Calculated properties

r²SCAN predicts that antiperovskite Mn₃CuN (space group Pm3̄m) has a bulk elastic modulus of 133 GPa.